- Li6ZnCl8 in Fm-3m, cubic, Cl_i (q = 0), 30-atom cell, from the pure elements: DFT-PBE (remark: doubtful: it includes the strain energy of another functional's geometry) defect formation energy 2.70 eV